- orthorhombic Mg2RhIrSn4 (Amm2): r²SCAN (remark: metallic, and in good metals electrons carry most of the heat) B/G 2.25, longitudinal wave velocity 4.39 km s⁻¹, transverse elastic wave velocity v_t 2.32 km s⁻¹, average sound velocity 2.59 km s⁻¹, Debye temperature θ_D 283 K, κ_L,min 0.67 W/mK